First-principles data

With r2SCAN, we obtain for the Pt_Cu (q = 0) defect (site 5 of 5) in Pt₄NiCu₁₁ (Fmmm) (cell size N_atoms = 32) a mean outward shift of the defect site's first shell of neighbours of 0.039 Å and a largest shift of a host atom of 0.080 Å.

Calculations on a (112̄0) slab of PbSnTe₂ (R3̄m) (t_film = 11.2 Å) with LDA yield an ionization potential of 4.63 eV.